Hg5S3Te2 (Cm), neutral Hg vacancy (site 5 of 5), 30-atom cell, from the pure elements
functional: rev-vdW-DF2
remark: doubtful: it includes the strain energy of another functional's geometry
formation energy E_f: 0.7 eV